DFT results

Task: estimate the HSE06 result for HgCdSe<sub>2</sub> [P-4m2] (remark: doubtful: it includes the strain energy of another functional's geometry).
Answer: energy of mixing from CdSe and HgSe in the F-43m structure 5.945 meV/atom